monoclinic Si7C [Pm, #6], pressure: 7.5 GPa; r2SCAN meta-GGA; cell parameter a 5.927 Å; unit cell dimension b 3.539 Å; cell length c 6.206 Å; calculated density 2.661 g cm⁻³; average nearest-neighbor distance ⟨dNN⟩ 2.097 Å; distance from carbon to the closest atom in its first coordination shell 1.908 Å
tetragonal Nb8Mn [I4/mmm, #139]; GFN1-xTB (tight binding); V/N 18.1 Å³ per atom